potassium tetrabromoindate (KInBr4) in Pnna was studied in r²SCAN, where its m_e* equals 0.54 m_e. chalcopyrite silver aluminum selenide was studied in HSE06 with spin-orbit coupling where it matters, over all directions, where its m_e* equals 0.18 m_e. Within HSE06 with spin-orbit coupling where it matters, over all directions, Ga3O3N in R-3m is found to have a m_e* of 0.26 m_e. Within r2SCAN+rVV10, Ag2SiTe2S in Cmc21 is found to have a m_e* of 0.21 m_e.